4H-SiC (space group P6_3mc), carbon divacancy (VC–VC), 4H polytype, C(h) and C(k) sites, q = +1, S = 1/2, symmetry ~Cs; DFT-HSE06; net spin on all the C atoms 0.33 electrons; net spin on all the Si atoms 0.67 electrons